Calculated properties

## InSnW₆ [Pm3̄]
DFT-PBEsol results
energy of formation: 0.3 eV per atom

## GaGe₂Ru₃ [P6₃/mmc]
PET-OMAD-S (machine-learned potential) results
highest zone-centre vibration of the computed cell: 338.4 cm⁻¹
energy relative to the P6/mmm order with 60% unlike pairs: 72.31 meV/atom

## GeNi₂Si₃Zr₃ [Cm]
DFT-HSE06 results
volume: 15 Å³ per atom

## C₃InN₆Sc [Cm]
DFT-HSE06 results
calculated band gap: 2.6 eV

## TiCoGe [P63mc]
DFT-r2SCAN results
remark: without LO-TO splitting
top optical phonon: 280 cm⁻¹

## NiPrSi [P4/nmm]
r²SCAN-L results
remark: 4f moments left out
density of states within about 0.2 eV of the Fermi level: 0.970 states/eV per atom
spin polarisation near the Fermi level: 24.20 %
largest spin moment on one atom: 0.093 μB

## C4H8CuN2O4 [P21/c], at 6 GPa
HSE06+D3 results
calculated band gap: 3.9 eV

## Hf2TiVO8 [Pmm2], at 1.5 GPa
DFT-r2SCAN results
calculated band gap: 0.0 eV